Computed values

DFT (r2SCAN) predicts that NaMg(SO4)F [C2/c] has a formation energy per atom of -2.4 eV per atom.